PET-OMat corrected by r2SCAN, by classical dynamics at 300 K predicts that Sc6IrO12 (R-3) has a linear thermal expansion coefficient at 300 K from molecular dynamics with a DFT-corrected potential of 9.7 ×10⁻⁶ K⁻¹.

PET-OMat corrected by r2SCAN+U, by classical dynamics at 300 K gives Co3(AsO4)2 (P21/c) a linear thermal expansion coefficient at 300 K from molecular dynamics with a DFT-corrected potential of 11.2 ×10⁻⁶ K⁻¹.